Within PBEsol, TiCoBi (space group F-43m, No. 216) is found to have a shear modulus of 60 GPa and a Young's modulus of 158 GPa.

the TiCrAs(20-21) surface (space group P-62m, No. 189) was studied in r2SCAN, where its surface energy equals 1.45 J/m².